Simulation summary

the reaction Si3H8* → SiH3SiHSiH3* + H* on Ni/Si-terminated NiSi(111) precovered with 1.9 dmap per nm², 1.54 nm² cell, dmap: 1-dimethylamino-2-propoxide
functional: harmonic transition-state theory on rev-vdW-DF2
remark: this method missed its lab check on clean surfaces' barriers; an adsorbed state may be short-lived; it may split as it lands; the layer has a lower arrangement that the search missed
log10 of the forward rate constant in s⁻¹ (200 °C): 10.1
log10 of the forward rate constant in s⁻¹ (300 °C): 10.3
log10 of the forward rate constant in s⁻¹ (400 °C): 10.5